Computed values

With PBE, we obtain for K4GaTaCl12 [R-3m, rhombohedral] (on the lattice of K4InTaCl12) a calculated bandgap of 1.4 eV.